Calculations on Y3Ru3Zn in Cmcm with r2SCAN yield a colour parameter L* of 79, a CIELAB red-green coordinate a* of 1, a b* of 3 and a C*ab of 3. Calculations on LaPdCd2 in Cmcm with r2SCAN yield a colour parameter L* of 81, a CIELAB red-green coordinate a* of -3, a b* of 4 and a C*ab of 5. Calculations on Sr2Ir3PdAs4 in P-4m2 with r2SCAN yield a colour parameter L* of 71, a CIELAB red-green coordinate a* of 7, a b* of 5 and a C*ab of 9. Calculations on Ti3TaMn2 in P4/mmm with r2SCAN yield a colour parameter L* of 77, a CIELAB red-green coordinate a* of 1, a b* of -1 and a C*ab of 2. Calculations on LaYPd4Al2 in P-6m2 with r2SCAN yield a colour parameter L* of 71, a CIELAB red-green coordinate a* of 18, a b* of 6 and a C*ab of 19. Calculations on Y2RuF2 in I4/mmm with r2SCAN yield a colour parameter L* of 74, a CIELAB red-green coordinate a* of -6, a b* of 16 and a C*ab of 17. With r2SCAN, we obtain for YRh3Ge2 in P6/mmm a colour parameter L* of 81, a CIELAB red-green coordinate a* of 4, a b* of 19 and a C*ab of 20. Calculations on TiMoAs4 in Cm with r2SCAN yield a colour parameter L* of 76, a CIELAB red-green coordinate a* of 1, a b* of -1 and a C*ab of 1.